Compound, Symmetry, System, Method, Remark, ΔE_sub [eV]
monoclinic Rh2In9, "P2_1/c, #14", "Pt incorporated on the Rh sublattice, 1 in 8", GGA-PBEsol, -, 0.05
LiNbO2, P63/mmc, "Cu substituting for Nb, 1 in 8", mBEEF, doubtful: it includes the strain energy of another functional's geometry, 4.94
rhombohedral CsRb2YI6, "R3, #146", "Te incorporated on the I sublattice (site 1 of 2), 1 in 18", PET-OMat-S (machine-learned potential), -, 2.12
hexagonal SrNiCuSi, "P-6m2, #187", "Ag incorporated on the Cu sublattice, 1 in 8", r2SCAN meta-GGA, -, 0.63
tetragonal Zr2VMnGe2, "P-4m2, #115", "Cu incorporated on the Mn sublattice, 1 in 4", r2SCAN+rVV10, doubtful: it includes the strain energy of another functional's geometry, 0.96
tetragonal YSi3, "I4/mmm, #139", "Mn incorporated on the Y sublattice (17-fold site), 1 in 8", r2SCAN+rVV10, -, 2.82
Ge3Si3N8, R3, "Ga substituting for Ge, 1 in 6", MACE-MPA-0+D3(BJ) (machine-learned potential), -, 0.13
TaGe2, P3212, "Si substituting for Ge, 1 in 18", GGA-PBEsol, -, -0.29
Ag2ZnSiS4, Pc, "Se substituting for S (site 2 of 4), 1 in 16", OFR2, doubtful: it includes the strain energy of another functional's geometry, 0.35
tetragonal IrRhNi2, "I-4m2, #119", "Au incorporated on the Rh sublattice, 1 in 9", r2SCAN+SOC, doubtful: it includes the strain energy of another functional's geometry, 1.05
rock-salt lead telluride, "Fm-3m, #225", "Sn incorporated on the Te sublattice, 1 in 16", r2SCAN meta-GGA, doubtful, 2.29
NiAs-type scandium monotelluride, -, "Mo incorporated on the Sc sublattice, 1 in 24", TM, doubtful: it includes the strain energy of another functional's geometry, 3.34
trigonal Al2C, "P-3m1, #164", "Pb incorporated on the Al sublattice, 1 in 18", GGA-PBEsol, -, 2.76
monoclinic PbSnSSe, "P2/m, #10", "Bi incorporated on the Pb sublattice (next to 4 S and 2 Se), 1 in 8", PET-MAD-S 1.6 (machine-learned potential), -, 0.84
plumboselite (Pb3SeO5), Cmc21, "Te substituting for Se, 1 in 4", MS-PBEl, doubtful: it includes the strain energy of another functional's geometry, -0.40
zeta′-Au5Sn, -, "Mo incorporated on the Sn sublattice, 1 in 4", PET-OMat-S (machine-learned potential), -, 1.70
tetragonal AgCu2Cl4, "P-42m, #111", "Zn incorporated on the Cu sublattice, 1 in 8", GGA-PBEsol, -, -1.72
monoclinic Ti2PdSi2, "C2/m, #12", "Sn incorporated on the Si sublattice (next to 3 Pd, 1 Si and 5 Ti), 1 in 12", SG4, -, 2.07
orthorhombic ScZr2P, "Cmcm, #63", "B incorporated on the P sublattice, 1 in 6", r2SCAN meta-GGA, -, 2.68
rhombohedral strontium zinc oxide (SrZnO2), "R-3m, #166", "N incorporated on the O sublattice, 1 in 14", SevenNet-l3i5 (machine-learned potential), -, 4.70
tetragonal In7P5As2, "I-4m2, #119", "Zn incorporated on the In sublattice (site 2 of 4), 1 in 14", rev-vdW-DF2, -, 0.53
tetragonal Mg2WRh3, "P4/mmm, #123", "Ru incorporated on the Rh sublattice (next to 8 Mg and 4 Rh), 1 in 12", r2SCAN meta-GGA, -, 1.51
rhombohedral ordered ZnS0.6Te0.4, "R3m, #160", "Cl incorporated on the S sublattice (site 3 of 3), 1 in 12", r2SCAN meta-GGA, -, 1.48
C14 NbCo2, P63/mmc, "Hf substituting for Nb, 1 in 12", r2SCAN meta-GGA, -, -0.39
tetragonal CaMg4Pd2, "P4_2/mnm, #136", "Al incorporated on the Mg sublattice, 1 in 16", GGA-PBEsol, -, -0.43
orthorhombic TlCuHfS3, "Cmcm, #63", "Zr incorporated on the Hf sublattice, 1 in 6", r2SCAN meta-GGA, -, -0.10
tetragonal In2Ga3AlSb6, "P-4m2, #115", "Si incorporated on the Sb sublattice (site 1 of 3), 1 in 12", r2SCAN+SOC, -, 1.17
rhombohedral PtTe, "R-3m, #166", "Sn incorporated on the Te sublattice, 1 in 14", rMS-RPBEl, doubtful: it includes the strain energy of another functional's geometry, 0.34
kesterite copper zinc germanium sulfide, -, "Te incorporated on the Cu sublattice (site 2 of 2), 1 in 8", r2SCAN meta-GGA, "doubtful: the cells may differ in a second way, such as a distortion that only some of them made, so their differences needn't come from the stated change", 3.30
2H-WTe2, P63/mmc, "As substituting for W, 1 in 8", rVV10, -, 1.98
La2PtNi3As4, C222, "Ag substituting for Ni (5-fold site), 1 in 9", MACE-MPA-0 (machine-learned potential), -, 1.32
CaSc2In3, P4/mmm, "La substituting for Ca, 1 in 4", DFT-LDA, doubtful: it includes the strain energy of another functional's geometry, -0.02